First-principles data

With DFT (r2SCAN), we obtain for a rock-salt TeYb(001) slab (15.6-Å-thick slab) (remark: 4f levels left out) a calculated smallest direct gap of 1.930 eV.
Calculations on a CHfNTi(110) slab (P4/mmm, #123) (11.1-Å-thick slab) with PET-OMat-S (machine-learned potential) yield a surface energy of 1.31 J/m2.
With DFT (PBE), we obtain for neutral As on the Mn site in AsKMn (P4/nmm, #129) (24 atoms per supercell) a density of states within about 0.4 eV of the Fermi level of 0.234 states/eV per atom, a spin polarisation near the Fermi level of -41.77 %, a net spin moment of the cell of 4.035 μB and a largest spin moment on one atom of 3.885 μB.
With hybrid DFT (HSE06), we obtain for O substituting for N in a sheet of BN (1 in 16) (remark: doubtful) a net spin moment of the cell of 0.000 μB.
Calculations on Si incorporated on the N sublattice (next to 1 Ga, 2 Mg and 1 Sn) in GaMgN<sub>4</sub>ScSn (Pm, #6) (at a (100) biaxial strain of +3.6% (ordered structure's axes), site fraction 1/16) with hybrid DFT (HSE06) yield a calculated widest gap near the Fermi level of 1.014 eV, a calculated gap between filled and empty levels of 1.014 eV, a net spin moment of the cell of 1 μB and a largest spin moment on one atom of 0.234 μB.
Calculations on a rock-salt NTi(001) slab (Fm-3m, #225) (4.2-Å-thick slab) with DFT (PBEsol) yield a mean distance to the nearest neighbour of 2.031 Å, a distance between the film's outermost nuclei of 2.155 Å and a shortest distance between two atoms of 2.031 Å.
With DFT (LDA), we obtain for CHfN<sub>2</sub>Ti<sub>2</sub> (P-3m1, #164) a lattice constant a of 3.068 Å and a lattice constant c of 7.409 Å.
Calculations on I substituting for S in HgS (P3221) (1 in 12) with DFT (PBE) yield a lattice constant c of 9.952 Å, a mean distance from the doped site to its 2 nearest neighbours of 2.882 Å and a change in volume per atom of 2.856 %.